Calculated properties

compound & case & functional & remark & result \\
\hline
In-Zn-O in the amorphous phase (In:Zn at. ratio 2:1) & 96 O atoms, melt-quench model no. 2, without defects & LAK on r2SCAN geometries & such values missed their lab check; a learned potential made the glass & absolute oxygen-17 quadrupolar coupling C_Q averaged over all oxygen atoms 2.49 MHz; magnitude of the ¹⁷O quadrupole coupling constant C_Q averaged over the 20 atoms with 3 metal nearest neighbors 3.87 MHz; magnitude of the ¹⁷O quadrupole coupling constant C_Q averaged over the 75 atoms with 4 metal nearest neighbors 2.12 MHz \\
SiO$_2$/Si(001) interface & O atom (bonded to 2 Si at 1.61 to 1.62 Å with an angle of 131°; 3.4 Å from the defect's centre; 1.4 Å into the amorphous SiO2 from the interface) at a Si dangling bond (backed by three Si, a model of the Pb1 centre) (charge 0; spin moment 1 μB; 0.7 Å into the Si from the interface) in a stack & PBEsol ΔSCF on HSE06 geometries & atoms' shifts narrowly missed their lab check; one small model of the interface & O 1s initial-state shift referenced to the same atom without the defect -0.01 eV; final-state component of the O 1s CLS vs. the same atom in the defect-free cell -0.03 eV \\
hydroxylated MgO(111), with 13.1 bridging OH per nm² & reaction O-H* + SiMe3(NMe2) → O-SiMe3* + HNMe2 (first ligand exchange), 0.91 nm² cell & r2SCAN+rVV10 & other bonds change too & bond distance of the new Si-O bond in the product state 1.62 angstrom \\
cyclo-[C(CH$_2$CH$_3$)(SiH$_2$)CHCHCHCH] on Si-terminated NiSi$_2$(111) & - & optB88-vdW//rev-vdW-DF2 & the same calculation in rev-vdW-DF2 missed its lab check & formation energy w.r.t. CH$_4$(g) + SiH$_4$(g) + H$_2$(g) 5.82 eV \\